Computed values

We ran r2SCAN+rVV10 on Ca2EuSbBr3 (space group P4/mmm) and found that its Eu NQCC (absolute value) is 362 MHz, its highest nuclear quadrupole resonance frequency of europium is 109 MHz, its EFG tensor eigenvalue Vzz for Sb is -3.75 ×10²¹ V/m², its η of the EFG at Sb is 0.00, its Sb NQCC (absolute value) is 49.2 MHz and its highest nuclear quadrupole resonance frequency of antimony is 14.8 MHz.

When ZnAuRhTa (space group #99) is calculated with DFT (r2SCAN), the volume is 15.4 Å³ per atom.